First-principles data

crystal; space group; case; expt.; functional; result
AgCuAu2Sn2; Immm; -; -; DFT (PBE); "unit cell dimension a 4.027 angstrom; unit cell dimension b 4.282 angstrom; c-axis lattice parameter 13.78 angstrom; calculated density 11.22 g/cc; average nearest-neighbor distance 2.772 angstrom; shortest interatomic contact 2.743 angstrom"
trigonal tellurium; P3121; -; a = 4.457, c = 5.926 Å (α (γSe type), 298 K); DFT (LDA); "unit cell dimension a 4.278 angstrom; c-axis lattice parameter 5.927 angstrom"
WMo3Se4Te4; Pm; arsenic dopant on a tellurium site (site 4 of 4), doped with 12.5% arsenic; -; rev-vdW-DF2; "unit cell dimension a 5.899 angstrom; unit cell dimension b 3.406 angstrom; c-axis lattice parameter 13.49 angstrom; avg. dopant–NN distance (3 neighbors) 2.573 angstrom; atomic volume change ΔΩ/Ω0 -1.778 %"
Cs4TiGeCl12; R-3m; -; -; DFT (PBE); "unit cell dimension a 7.496 angstrom; c-axis lattice parameter 36.70 angstrom"
CuSnS2; P4mm; -; -; rev-vdW-DF2; "unit cell dimension a 4.660 angstrom; c-axis lattice parameter 3.714 angstrom; calculated density 5.073 g/cc; average nearest-neighbor distance 2.448 angstrom; average spacing between adjacent layers 3.714 angstrom"
NbCoNiSi2; I-4m2; -; -; DFT (PBEsol); "unit cell dimension a 3.558 angstrom; c-axis lattice parameter 9.921 angstrom; calculated density 7.054 g/cc; average nearest-neighbor distance 2.330 angstrom; mean bond length at the Ni site for 4-fold coordination 2.221 angstrom"
Y2Sc2AlN5; R3m; strontium dopant on an yttrium site (site 1 of 2), 1-in-6 replacement; -; DFT (PBEsol); "unit cell dimension a 3.243 angstrom; c-axis lattice parameter 39.55 angstrom; avg. dopant–NN distance (6 neighbors) 2.491 angstrom; atomic volume change ΔΩ/Ω0 1.427 %"
Si3C; Imm2; phosphorus dopant on a silicon site (site 3 of 3), 1-in-24 replacement; -; DFT (PBEsol); "unit cell dimension a 3.399 angstrom; unit cell dimension b 11.45 angstrom; c-axis lattice parameter 6.037 angstrom; avg. dopant–NN distance (2 neighbors) 1.935 angstrom; atomic volume change ΔΩ/Ω0 -0.187 %"
Hf2PdAl3; R-3m; -; -; DFT (PBE); "unit cell dimension a 5.320 angstrom; c-axis lattice parameter 12.61 angstrom"
PbF2 (plumbous fluoride); R-3m; with -3% equibiaxial strain applied parallel to (111); -; DFT (PBEsol); "unit cell dimension a 4.041 angstrom; c-axis lattice parameter 10.58 angstrom"
wurtzite aluminium nitride; P63mc; carbon dopant on a nitrogen site, +0.75% (0001) epitaxial strain, dopant fraction 1/18; -; DFT (PBEsol); "unit cell dimension a 3.138 angstrom; c-axis lattice parameter 4.962 angstrom; avg. dopant–NN distance (4 neighbors) 1.957 angstrom; atomic volume change ΔΩ/Ω0 0.056 %"
B4N2AsP; P1; -; -; DFT (PBEsol); "unit cell dimension a 3.278 angstrom; unit cell dimension b 5.083 angstrom; c-axis lattice parameter 5.507 angstrom"
CdI2-type magnesium dibromide; -; tellurium dopant on a bromine site, -0.5% (0001) epitaxial strain, dopant fraction 1/18; -; PBE+D3(BJ); "unit cell dimension a 3.795 angstrom; c-axis lattice parameter 6.398 angstrom; avg. dopant–NN distance (3 neighbors) 2.885 angstrom; atomic volume change ΔΩ/Ω0 1.774 %"
GeSi9; R3m; P substituting for Si (site 9 of 9), 11.1% P; -; DFT (PBEsol); "unit cell dimension a 3.892 angstrom; c-axis lattice parameter 45.97 angstrom; avg. dopant–NN distance (4 neighbors) 2.335 angstrom; atomic volume change ΔΩ/Ω0 -0.993 %"
Sr2HfTiO6; I4/m; nickel dopant on a titanium site, 1-in-4 replacement; -; DFT (PBEsol); "unit cell dimension a 5.577 angstrom; c-axis lattice parameter 7.989 angstrom; avg. dopant–NN distance (6 neighbors) 1.903 angstrom; atomic volume change ΔΩ/Ω0 -1.489 %"
baddeleyite-type TaNO; -; arsenic dopant on an oxygen site, 1-in-8 replacement; -; DFT (PBE); "unit cell dimension a 5.072 angstrom; unit cell dimension b 5.190 angstrom; c-axis lattice parameter 5.250 angstrom; avg. dopant–NN distance (3 neighbors) 2.353 angstrom; atomic volume change ΔΩ/Ω0 3.882 %"
TaWMo2Si8; Pmmm; -; -; DFT (r2SCAN); "unit cell dimension a 3.215 angstrom; unit cell dimension b 6.455 angstrom; c-axis lattice parameter 7.904 angstrom"
L12 scandium trialuminide; -; titanium dopant on a scandium site, doped with 25% titanium; -; DFT (r2SCAN); "unit cell dimension a 4.051 angstrom; avg. dopant–NN distance (12 neighbors) 2.838 angstrom; atomic volume change ΔΩ/Ω0 -2.579 %"
RuCuAl4; P4/mmm; -; -; DFT (r2SCAN); "unit cell dimension a 4.273 angstrom; c-axis lattice parameter 5.404 angstrom"
Ti2CdPb; Pmmm; indium dopant on a cadmium site, 1-in-8 replacement; -; DFT (PBE); "unit cell dimension a 3.082 angstrom; unit cell dimension b 4.244 angstrom; c-axis lattice parameter 6.097 angstrom; avg. dopant–NN distance (12 neighbors) 3.034 angstrom; atomic volume change ΔΩ/Ω0 0.318 %"
Ge3Si; C2/m; -; -; DFT (r2SCAN); "unit cell dimension a 13.15 angstrom; unit cell dimension b 3.970 angstrom; c-axis lattice parameter 6.864 angstrom"
Ga2AlAs2Sb; P3m1; zinc dopant on a gallium site (next to 1 As and 3 Sb), doped with 25% zinc; -; DFT (r2SCAN); "unit cell dimension a 4.068 angstrom; c-axis lattice parameter 10.28 angstrom; avg. dopant–NN distance (4 neighbors) 2.579 angstrom; atomic volume change ΔΩ/Ω0 -1.019 %"
15R-zinc monosulfide; R3m; -; "a = 3.82, c = 46.8 Å (15R, hexagonal axes); ZnS (wurtzite, P63mc): density 4.087 g/cm³ (298 K, artificial, 0.15% Fe total impurity)"; DFT (PBEsol); "unit cell dimension a 3.785 angstrom; c-axis lattice parameter 46.45 angstrom; calculated density 4.210 g/cc; average nearest-neighbor distance 2.319 angstrom; shortest interatomic contact 2.318 angstrom"
Nb3CN2; Immm; -; -; DFT (PBE); "unit cell dimension a 3.132 angstrom; unit cell dimension b 4.423 angstrom; c-axis lattice parameter 9.525 angstrom; calculated density 8.023 g/cc; average nearest-neighbor distance 2.187 angstrom; shortest interatomic contact 2.159 angstrom"
Li2NbBiO6; R3; molybdenum dopant on a niobium site, 1-in-4 replacement; -; DFT (PBE); "unit cell dimension a 5.423 angstrom; c-axis lattice parameter 14.55 angstrom; avg. dopant–NN distance (6 neighbors) 1.962 angstrom; atomic volume change ΔΩ/Ω0 0.460 %"
GeSe (germanium(II) selenide); -; tellurium dopant on a selenium site in a sheet, 1-in-18 replacement; -; DFT (PBE); "unit cell dimension a 3.986 angstrom; unit cell dimension b 4.275 angstrom; out-of-plane distance between the outermost atoms 2.970 angstrom; avg. dopant–NN distance (3 neighbors) 2.817 angstrom; ΔA_atom/A_atom 0.637 %"
Al3InPAs3; Pm; -; -; DFT (PBEsol); "unit cell dimension a 6.644 angstrom; unit cell dimension b 4.034 angstrom; c-axis lattice parameter 6.979 angstrom"
3C-germanium carbide; -; gallium dopant on a germanium site, 1-in-16 replacement; -; DFT (r2SCAN); "unit cell dimension a 4.575 angstrom; atomic volume change ΔΩ/Ω0 0.287 %"
Pt4S2Se3Te3; P3m1; chlorine dopant on a sulfur site (site 1 of 2), doped with 16.7% chlorine; -; r2SCAN+D3(BJ); "unit cell dimension a 3.818 angstrom; c-axis lattice parameter 20.82 angstrom; avg. dopant–NN distance (3 neighbors) 2.656 angstrom; atomic volume change ΔΩ/Ω0 0.922 %"
NaLiNb2O6; R3; fluorine dopant on an oxygen site (site 2 of 2), doped with 8.33% fluorine; -; DFT (PBEsol); "unit cell dimension a 5.264 angstrom; c-axis lattice parameter 14.93 angstrom; average distance from the impurity site to its closest neighbour 2.160 angstrom; atomic volume change ΔΩ/Ω0 0.857 %"
MgVCrO4; Imma; -; -; DFT (PBEsol); "unit cell dimension a 5.814 angstrom; unit cell dimension b 5.960 angstrom; c-axis lattice parameter 8.286 angstrom"
AlTlS2; P63/mmc; -; -; DFT (r2SCAN); "unit cell dimension a 3.576 angstrom; c-axis lattice parameter 14.96 angstrom"